Computed values

InHgBi<sub>2</sub>Sb<sub>2</sub> (No. 6)
functional: r²SCAN
calculated E<sub>g</sub>: 0.0 eV

scheelite strontium tungstate (No. 88)
functional: HSE06
calculated E<sub>g</sub>: 6.1 eV

LaAs2O4Br (P4/mmm)
functional: CAM-B3LYP
calculated E<sub>g</sub>: 3.4 eV

Ba<sub>2</sub>N<sub>2</sub>F (No. 15), (001) plane strained biaxially by -2%
functional: rev-vdW-DF2
calculated E<sub>g</sub>: 0.0 eV

1T-HfSe2 (P-3m1), -1.5% uniaxial strain along [11-20]
functional: r2SCAN+D3(BJ)
remark: doubtful: two programs disagree under rev-vdW-DF2
calculated E<sub>g</sub>: 0.6 eV
experimental value: unstrained HfSe2 (CdI2 type, P-3m1): band gap = 1.13 eV (indirect, optical absorption)

orthorhombic tin(II) sulfide (No. 62)
functional: evGW0@r2SCAN
remark: doubtful: the result may owe much to the strain of another method's geometry
calculated E<sub>g</sub>: 1.3 eV
experimental value: band gap = 1.09 eV (orthorhombic, 300 K, direct)

Na<sub>2</sub>HOCl (No. 11)
functional: r2SCAN+D3(BJ)
calculated E<sub>g</sub>: 4.8 eV

Ir<sub>3</sub>Zn (No. 65)
functional: r2SCAN+SOC
calculated E<sub>g</sub>: 0.0 eV

RuLiO<sub>3</sub> (No. 47)
functional: LDA
calculated E<sub>g</sub>: 0.0 eV

BaMg<sub>2</sub>Sb<sub>2</sub> (No. 70)
functional: mBJ
calculated E<sub>g</sub>: 1.0 eV

Ag<sub>2</sub>CuAsO<sub>4</sub> (No. 1)
functional: HSE06
calculated E<sub>g</sub>: 1.0 eV

Nb<sub>3</sub>Co<sub>2</sub>Cu (No. 164), under uniaxial strain of -2% in the [11-20] direction
functional: r2SCAN+rVV10
calculated E<sub>g</sub>: 0.0 eV

K2MgZrS4 (P2/m)
functional: LDA
calculated E<sub>g</sub>: 1.0 eV

MgHgZn<sub>2</sub>S<sub>4</sub> (No. 115)
functional: GLLB-SC
calculated E<sub>g</sub>: 2.6 eV

In2BiPO8 (Immm)
functional: r2SCAN+rVV10
calculated E<sub>g</sub>: 0.0 eV

VZnGa<sub>2</sub> (No. 123)
functional: HSE06
calculated E<sub>g</sub>: 0.0 eV

Zr4Pt3NiGe4 (R3m), on the lattice of Ti4Pt3NiGe4
functional: r2SCAN+rVV10
calculated E<sub>g</sub>: 1.1 eV

Ta<sub>2</sub>VC<sub>3</sub> (No. 123)
functional: HSE06
calculated E<sub>g</sub>: 0.0 eV

CaTlSbBr<sub>2</sub>Cl<sub>4</sub> (No. 5), under uniaxial strain of -3% in the [001] direction
functional: HSE06
calculated E<sub>g</sub>: 3.7 eV

Al<sub>2</sub>BAs<sub>3</sub> (No. 156), under uniaxial strain of +1% in the [0001] direction
functional: HSEsol
calculated E<sub>g</sub>: 1.2 eV

Cs<sub>2</sub>SrCdCl<sub>6</sub> (No. 225)
functional: AK13
calculated E<sub>g</sub>: 5.8 eV

ScGa<sub>2</sub>AlN<sub>4</sub> (No. 25), under uniaxial strain of +2% in the [100] direction
functional: HSE06
calculated E<sub>g</sub>: 3.7 eV

Y<sub>2</sub>IrAgC (No. 123)
functional: HSE06
calculated E<sub>g</sub>: 0.0 eV

WZrGe<sub>2</sub> (No. 187)
functional: LDA
calculated E<sub>g</sub>: 0.0 eV

MgAl<sub>2</sub>TiO<sub>6</sub> (No. 146), under uniaxial strain of -2.4% in the [0001] direction
functional: evGW0@PBEsol
calculated E<sub>g</sub>: 6.5 eV

ZnAl<sub>2</sub>SnO<sub>6</sub> (No. 146)
functional: HLE17
calculated E<sub>g</sub>: 3.5 eV

GeC (R3m)
functional: HSE06
calculated E<sub>g</sub>: 2.9 eV

Zn<sub>4</sub>Se<sub>2</sub>STe (No. 6)
functional: PBE0
calculated E<sub>g</sub>: 2.3 eV

ScAl<sub>5</sub>N<sub>6</sub> (No. 156)
functional: r2SCANh
calculated E<sub>g</sub>: 4.1 eV

Cs2ThBrCl4I (I4mm)
functional: HISS
calculated E<sub>g</sub>: 5.5 eV

Cd<sub>5</sub>MgS<sub>4</sub>Se<sub>2</sub> (No. 25)
functional: HSE06
calculated E<sub>g</sub>: 2.1 eV

TiTa2V3N6 (P3m1)
functional: PBEsol
calculated E<sub>g</sub>: 0.0 eV